{"formula": "Hf3TiS2Se6", "sg": "C2/m, #12", "case": "neutral Se-on-S antisite, 36-atom cell, chemical potentials of the pure elements", "xc": "r²SCAN+D3(BJ)", "defect formation enthalpy ΔHf [eV]": 0.48}
{"formula": "Ga4PAs3", "sg": "Pm, #6", "case": "neutral P vacancy (site 1 of 2), 32-atom cell, chemical potentials of the pure elements", "xc": "SG4", "remark": "doubtful: it includes the strain energy of another functional's geometry", "defect formation enthalpy ΔHf [eV]": 2.95}